Simulation summary

Q: What does optB88-vdW on rev-vdW-DF2 geometries give for an ordered monolayer of the carboxylic acid C3H6O2 (R-COOH → RCOO* + ½ H2, R = ethyl) on bare Cu(100) (3.94 molecules per nm², 1 per cell) (remark: not checked against measurements)?
A: The ΔE_rxn per molecule (vs uncoated surface + gas, negative if favourable) is -1.21 eV.